Q: What does ωB97M-V/SMD//B3LYP-D4 give for Ge–Ge oxidation by H2O2(aq) in the GeH(GeH3)2-GeH3 cluster model of Ge (one-step oxidation, [etchant] = 1 M, 3 extra explicit H2O) (remark: this method missed its lab check; ωB97M-V's barriers for Ge and SiGe are far above those from measured etch rates)?
A: The continuum solvation contribution to the Gibbs energy of activation at 25 °C is 42.7 kJ/mol, the ΔZPE‡ at 25 °C is 1.0 kJ/mol and the thermal enthalpy component of the free energy barrier at 25 °C is 0.1 kJ/mol.

Task: estimate the ωB97M-V/SMD//B3LYP-D4 result for the rupture of the Ge–O linkage of Ge(OH)3-OH by HF acting together with H3O⁺ in water (reactants plus 3 explicit H2O, preformed etchant complex conc. 1 M, associative mechanism) (remark: this method missed its lab check).
Answer: continuum solvation contribution to the Gibbs energy of activation at 25 °C 58.9 kJ/mol, ΔZPE‡ at 25 °C 9.0 kJ/mol and thermal enthalpy component of the free energy barrier at 25 °C -2.5 kJ/mol